First-principles data

When cleavage fracture on (10-10) planes in AuSn (P6_3/mmc, #194) (NiAs type structure, separation across a 1.26 Å gap, Sn/Sn terminations) is calculated with DFT-r2SCAN, the traction at a rigid opening displacement of 0.15 Å is 5.50 GPa, the traction at a rigid opening displacement of 0.3 Å is 7.96 GPa, the traction at a rigid opening displacement of 0.45 Å is 8.66 GPa, the traction at a rigid opening displacement of 0.6 Å is 8.42 GPa, the traction at a rigid opening displacement of 0.8 Å is 7.45 GPa and the traction at a rigid opening displacement of 1.05 Å is 6.07 GPa.
We ran DFT-r2SCAN on cleavage on the (100) plane of ZrSi2 (Cmcm) (C49 structure, axes c < a < b, a cut that shares one atomic plane's atoms between the two sides, with 1 Zr and 1 Si per cell outermost on one side and 1 Zr and 3 Si per cell on the other) (remark: r2SCAN probably overstates the clean faces' magnetism; this cut was chosen for its relaxed work, and a flat one may break fewer bonds) and found that its traction at a rigid opening displacement of 0.15 Å is 12.7 GPa, its traction at a rigid opening displacement of 0.3 Å is 20.5 GPa, its traction at a rigid opening displacement of 0.45 Å is 24.5 GPa, its traction at a rigid opening displacement of 0.6 Å is 25.6 GPa, its traction at a rigid opening displacement of 0.8 Å is 24.4 GPa and its traction at a rigid opening displacement of 1.05 Å is 21.1 GPa.
When (100) cleavage through a layer of substitutional Mo on Ti sites in titanium nitride (Fm-3m, #225) (areal density of Mo 2.79 per nm² (1 every 4 planar primitive cells), neutral cell, cut across a 2.12 Å interlayer gap, mixed Ti/N termination on each face) is calculated with DFT-r2SCAN, the traction at a rigid opening displacement of 0.25 Å is 30.9 GPa, the traction at a rigid opening displacement of 0.37 Å is 33.2 GPa, the traction at a rigid opening displacement of 0.45 Å is 32.8 GPa, the traction at a rigid opening displacement of 0.65 Å is 28.0 GPa, the traction at a rigid opening displacement of 0.9 Å is 19.4 GPa and the traction at a rigid opening displacement of 1.4 Å is 7.67 GPa.
When cleavage fracture on (011) planes in titanium disilicide (Cmcm, #63) (C49-type (a < c < b), non-planar (corrugated) cut, the halves interpenetrating by 0.40 Å, both faces Si-terminated) is calculated with DFT-r2SCAN (remark: this cut was chosen for its relaxed work, and a flat one may break fewer bonds), the traction at a rigid opening displacement of 1.4 Å is 8.66 GPa, the traction at a rigid opening displacement of 1.9 Å is 3.44 GPa, the traction at a rigid opening displacement of 2.6 Å is 1.60 GPa and the traction at a rigid opening displacement of 3.6 Å is 0.64 GPa.